crystal & system & theory & remark & binding energy of the Co 2p3/2 photoemission line (zero at the Fermi level, calibrated using one measured line) [eV] \\
\hline
adsorbate-free Co (0001) facet & surface Co atom (bonded to 9 Co, and to Si of the adsorbate; level with the adsorbate-free surface's top heavy atom) beside reacted SiI4 (split into Si (on Co) and 4 × I (on Co)), at a coverage of 1.19/nm² & PBEsol ΔSCF on r2SCAN+rVV10 geometries & its lab check passed, but had no case like this; its calibration, in a metal, may not carry over; other products may be lower; about the mean of a spin-split line & 778.22 \\